Calculated properties

According to r2SCAN+rVV10, tetragonal NiBaSi (space group P4/nmm, No. 129) has a Ni NQCC (absolute value) of 1.98 MHz, a highest NQR transition frequency for Ni of 0.991 MHz, a V_zz(Si) of 1.44 ×10²¹ V/m² and an asymmetry parameter η of the Si EFG tensor of 0.00. According to r2SCAN+U, Li2Co(CO3)(SO4) (space group P21/m) has a Co NQCC (absolute value) of 99.5 MHz, a highest NQR transition frequency for Co of 21.3 MHz, a V_zz(C) of 3.26 ×10²¹ V/m², an asymmetry parameter η of the C EFG tensor of 0.22, a V_zz(S) of -0.41 ×10²¹ V/m² and an asymmetry parameter η of the S EFG tensor of 0.12. At the r2SCAN level, orthorhombic AlCo2ScY (space group Imm2, No. 44) shows an Al NQCC (absolute value) of 10.8 MHz and a highest NQR transition frequency for Al of 2.99 MHz. According to r2SCAN+rVV10, hexagonal AlNa3K6Sb4 (space group P6_3/mmc, No. 194) has a Na NQCC (absolute value) of 1.15 MHz, a highest NQR transition frequency for Na of 0.633 MHz, a V_zz(Al) of 4.16 ×10²¹ V/m², an asymmetry parameter η of the Al EFG tensor of 0.00, an Al NQCC (absolute value) of 14.7 MHz and a highest NQR transition frequency for Al of 4.42 MHz. At the r2SCAN+U level, trigonal ReNiAcO6 (space group P312, No. 149) shows an O NQCC (absolute value) of 1.30 MHz and a highest NQR transition frequency for O of 0.386 MHz. At the r2SCAN level, Rb2PdCl2F4 (space group I4/mmm) shows a Cl NQCC (absolute value) of 52.5 MHz, a highest NQR transition frequency for Cl of 26.3 MHz, a V_zz(F) of 21.0 ×10²¹ V/m² and an asymmetry parameter η of the F EFG tensor of 0.08. According to r2SCAN, hexagonal Lu2NS (space group P6_3/mmc, No. 194) has a N NQCC (absolute value) of 0.066 MHz, a highest NQR transition frequency for N of 0.049 MHz, a V_zz(S) of 3.32 ×10²¹ V/m², an asymmetry parameter η of the S EFG tensor of 0.00, a S NQCC (absolute value) of 5.56 MHz and a highest NQR transition frequency for S of 2.78 MHz. At the r2SCAN+U level, rhombohedral CrMn3La3SrO12 (space group R3, No. 146) shows a Cr NQCC (absolute value) of 1.90 MHz and a highest NQR transition frequency for Cr of 0.951 MHz.